Computed values

| Crystal | System | Theory | Remark | Result |
|---|---|---|---|---|
| clean (-111)-oriented monoclinic ZrO2 surface | Xe atom (bonded to Zr of the surface) of reacted XeF2 (split into Xe (on Zr) and 2 × F (on Zr)), surface coverage 0.75 nm⁻² | r2SCAN+rVV10 | other products may be lower | length of the Xe-Zr bond to the substrate 3.34 angstrom; Δz above the uppermost heavy atom of the adsorbate-free surface 2.1 angstrom |
| In-Ga-Zn oxide (amorphous, 1:1:2 metal atomic ratio) | O atom (bonded to 1 In, 1 Ga and 1 Zn at 1.84 to 2.09 Å), pristine, quenched model 1 | LAK on r2SCAN geometries | such values missed their lab check; a learned potential made the glass | ¹⁷O QCC (C_Q) 5.57 MHz |